Calculated properties

- Si40C44H60 model of a-SiC:H at 42 at% H, reaction Si-Si + NH3 → Si-NH2 + H-Si of one molecule with one Si-Si bond, at one 2.39 Å bond picked for a low product, with the attacked Si bonded to 1 H, 2 C and 1 Si, and the leaving Si to 2 C and 2 Si at angles of 95°, 115° and 130° to the bond, with the molecule beside it, before it reacts: r2SCAN+rVV10 (remark: the glass is a bond-switching model; other bonds change too) atoms-in-molecules (AIM) charge on the Si undergoing attack 1.99 e, QTAIM charge of the leaving Si atom 1.61 e, Bader charge of the molecule-derived N -1.24 e, QTAIM charge of the transferred H atom 0.42 e
- porous OSG (SiCOH) with CH3/Si = 2/3 (Si27C18O45H54 cell), reaction Si-O + HF → Si-F + H-O of one molecule with one Si-O bond, at one 1.64 Å bond picked for a low transition state, with the attacked Si bonded to 3 O and 1 C, and the leaving O to 2 Si at an angle of 128° to the bond, with the molecule beside it, before it reacts: r2SCAN+rVV10 (remark: the glass is a bond-switching model) atoms-in-molecules (AIM) charge on the Si undergoing attack 3.14 e, QTAIM charge of the leaving O atom -1.63 e, Bader charge of the molecule-derived F -0.81 e, QTAIM charge of the transferred H atom 0.77 e
- hydrogenated a-SiCN containing 39 atom % H (Si36N22C28H54 supercell), reaction Si-H + NH3 → Si-NH2 + H2 of one molecule with one Si-H bond, at one 1.49 Å bond picked as typical, with the attacked Si bonded to 2 H and 2 C, and the leaving H to 1 Si, in the product: r2SCAN+rVV10 (remark: the glass is a bond-switching model) atoms-in-molecules (AIM) charge on the Si undergoing attack 2.85 e, Bader charge of the molecule-derived N -1.63 e